Computed values

gas-phase reaction Cu(NEtMe) → CuH + MeN=CHMe by CCSD(T)//PBE0-D3(BJ) (remark: not checked against measurements) -> reaction enthalpy at 298 K 59.9 kJ/mol